Calculated properties

HSE06+D3 run on Bi2Sb4SeTe8 (space group Cm), +3.6% biaxial strain in the (001) plane finished: volume per atom = 33.4 Å³/atom
r2SCAN meta-GGA run on ordered Cd0.2Zn0.8O (space group I4/mmm, No. 139), (001) biaxial strain, ε = +2% finished: volume per atom = 10.8 Å³/atom
SCAN run on LuYLi2S4 (space group I-4m2, No. 119) finished: volume per atom = 19.9 Å³/atom
DFT (PBEsol) run on NbW2CrN2 (space group P4mm) finished: volume per atom = 11.3 Å³/atom